C14 Laves phase Fe2Ta by r2SCAN => net magnetic moment μ 1.4 μB/atom
GaAl4Sb5 (Imm2), (110) surface by r²SCAN+rVV10 => surface energy γ 0.9 J/m^2
orthorhombic AlHf3C (Cmcm) by r2SCAN => coherence length ξ of the defect-free superconductor calculated with the r2SCAN functional 2726 nm, defect-free London length λL with the r2SCAN functional 55 nm, λ⟨ω²⟩ (r2SCAN) 310 meV², r2SCAN logarithmically averaged phonon energy ħω_log 18.0 meV
tetragonal SnMnLi2Se4 (I-4) by r²SCAN, with HSE06's ε∞ => maximum zone-center phonon frequency with LO-TO splitting 361 cm-1
Ac2HgO2 (I4/mmm) by r²SCAN, with independent particles => Im(ñ) of the film at 365 nm 0.28, film refractive index at 365 nm 1.93
cristobalite-type boron phosphate by r2SCAN (remark: with a line 85% as strong at 925 cm⁻¹) => position of the strongest infrared absorption line in the range 770 to 1250 cm⁻¹ 1078 cm-1
Ruddlesden–Popper Zr2Ba3O7 by Boltzmann equation in r²SCAN => mean phonon Γ/ω at 600 K (r2SCAN BTE) 11.23 %
zinc-blende cadmium sulphide by AMSET (on HSE06's bands) => electron mobility in the photodiode 246.5 cm²/Vs, μp in the photodiode 20.4 cm²/Vs
kappa-Mo4Hf9B by r²SCAN+rVV10 => ωp,a 1.71 eV, plasma energy along the b direction 1.71 eV, ωp (E ∥ c) 2.34 eV, maximum plasma frequency over all directions 2.34 eV
monoclinic Sn2Zn2Sb3P (C2) by r²SCAN+rVV10 => density 5.53 g/cc, energy above the convex hull of competing phases 21 meV atom⁻¹, cohesive energy 2.86 eV/atom
orthorhombic Ru2VTa3 (Cmmm) by r2SCAN => compression modulus 254 GPa
CaPd2O4 (I41/a) by r²SCAN, with independent particles => Im(ñ) of the film at 248 nm 1.26, film refractive index at 248 nm 1.51
La2MgPdO6 (P21/c) by r2SCAN => density 6.79 g/cc, energy above the convex hull of competing phases -71 meV atom⁻¹, cohesive energy 5.78 eV/atom
hexagonal Ga2Ni3Zr (10-12) (P63/mmc) by r2SCAN => surface energy γ 1.9 J/m^2
rhombohedral ZnLaPO (R-3m) by HSE06 => E_f -2.0 eV/atom
tetragonal GaSrN (P4/nmm) by r2SCAN => density 5.08 g/cc, energy above the convex hull of competing phases 22 meV atom⁻¹, cohesive energy 3.86 eV/atom, DOS(EF) 0.17 per eV per atom